Computed values

## Ti4Sr3BaO12 [Im-3m, No. 229]
HSE06 results
energy of formation: -3.26 eV per atom

## DyRbO2 [P6_3/mmc, No. 194], (0001) surface plane
r2SCAN results
remark: 4f levels left out
semilocal ionisation energy: 1.55 eV
semilocal electron affinity: -2.76 eV

## Ni2MgO3 [P4/mmm, No. 123]
r²SCAN+U results
density: 5.73 g/cm³
energy above competing phases: -1 meV/atom

## As2O5 [P212121]
r2SCAN results
shear modulus: 45 GPa
Young's modulus: 118 GPa

## CuNb3F18 [R-3], (0001) surface
HSE06, as a correction to r²SCAN+rVV10 results
ionisation energy by HSE06: 11.87 eV
electron affinity by HSE06 at the most stable face: 8.18 eV

## NiMn3Ge3 [Pnma, No. 62], (101) surface plane
r2SCAN results
work function: 4.44 eV

## NH4Mo7S14·3NH3 [P3]
r²SCAN+rVV10 results
energy of formation: -0.69 eV per atom

## ThPtLaN3 [Imm2, No. 44]
r2SCAN results
computed least direct gap: 0.21 eV
computed band gap with spin-orbit coupling: 0.10 eV

## CaPd2Sn [Fm-3m]
r2SCAN results
shear modulus: 29 GPa
Young's modulus: 80 GPa

## cubic pyrochlore Ta2Ca2O7
r²SCAN+rVV10 results
shear modulus: 109 GPa
Young's modulus: 268 GPa

## LaTiClF6 [P63/mmc]
r2SCAN results
net moment: 0.00 μB per atom

## Sb8O11 [Cm, No. 8]
r²SCAN+rVV10 results
net moment: 0.00 μB per atom

## MoZn16Si15N32 [P1, No. 1]
r²SCANh results
computed band gap: 2.26 eV

## Ba2BiV2O11P [P2_1/c, No. 14], (101) surface plane
r2SCAN results
surface energy: 0.59 J/m²

## Pd6K2B3 [P-3, No. 147]
r2SCAN results
density: 4.25 g/cm³
cohesive energy: 4.11 eV/atom
states at Fermi level: 0.359 per eV per atom

## Zn2TeS [Cm, No. 8]
DD-r²SCANH with spin-orbit coupling results
excess of the least direct gap over the band gap by DD-r2SCANH: 0.00 eV

## Mg2NBr [Pna2_1, No. 33]
r2SCAN results
net moment: 0.00 μB per atom

## Mo2BC [Cmcm, No. 63]
PBEsol results
volume: 10.2 Å³ per atom

## Cu4SrBaO4 [I-4m2, No. 119]
HSEsol results
net moment: 0.00 μB per atom

## Ta4Ca5O15 [P-3c1, No. 165]
HSE06 results
volume: 12.6 Å³ per atom

## WTaSi [P-62m, No. 189], (0001) surface plane
r2SCAN results
remark: on the Ta3Si side of (0001), next to Ta
barrier to splitting gaseous CH4 in r2SCAN: 0.26 eV
barrier to splitting adsorbed CH4 in r2SCAN: 0.52 eV
transition-state energy for splitting CH4 in r2SCAN: 0.26 eV
energy of CH4's fragments side by side in r2SCAN: -1.14 eV

## Ru4Th3Ac [P2_1/m, No. 11]
r2SCAN results
energy of formation: -0.40 eV per atom

## MnBiSbS4 [Cmc2_1, No. 36]
HSE06 results
computed band gap: 1.80 eV

## MoHgTe2 [P6_3/mmc, No. 194]
r²SCAN+rVV10 results
shear modulus: 18 GPa
Young's modulus: 45 GPa